[DFT-LDA] AsS [C2/m], neutral S-on-As antisite (S_As), periodic cell with 36 atoms: near-Fermi-level density of states (DOS, window half-width ≈ 0.4 eV) = 0.143 states/eV per atom
[DFT (PBEsol)] Ti2Zn5Si(100) surface [Pbam], film 13.7 angstroms in thickness: vacuum work function = 3.57 eV
[DFT (PBEsol)] Ag2ZnGeS4 [Pmn21]: compression modulus = 68 GPa
[DD-r2SCANH] Mg2Sc3GaO8 [Cm], S atom occupying an O lattice site (S_O) (site 5 of 8), site fraction 1/16: theoretical largest eigenvalue gap in the neighborhood of the Fermi level = 5.377 eV, theoretical E_LUMO − E_HOMO = 5.377 eV